Computed values

rutile TiO2, F_O–Al_Ti center, charge -1, spin 1/2, about C1 symmetry, nucleus: F with 1 Al at 1.91 Å and 2 Ti at 2.18 to 2.20 Å, part of the defect, 4.44 Å from the atom with the most spin by hybrid DFT (HSE06) (remark: in a test radical the isotropic part was over 25% off the all-electron value) → ¹⁹F hyperfine A-tensor eigenvalue with the smallest absolute value 0.20 MHz, middle-magnitude ¹⁹F HFC tensor principal component -1.09 MHz, largest-magnitude principal value of the ¹⁹F hyperfine tensor -1.17 MHz, core-polarisation correction to a_iso(¹⁹F) 0.17 MHz
MgO, Ti_Mg–F_O center, charge +1, spin 1, about C4v symmetry, nucleus: F with 5 Mg at 2.10 to 2.22 Å and 1 Ti at 2.24 Å, part of the defect, 2.24 Å from the atom with the most spin by hybrid DFT (HSE06) (remark: in a test radical the isotropic part was over 25% off the all-electron value) → ¹⁹F hyperfine A-tensor eigenvalue with the smallest absolute value 12.2 MHz, middle-magnitude ¹⁹F HFC tensor principal component 12.2 MHz, largest-magnitude principal value of the ¹⁹F hyperfine tensor -16.3 MHz, core-polarisation correction to a_iso(¹⁹F) -8.82 MHz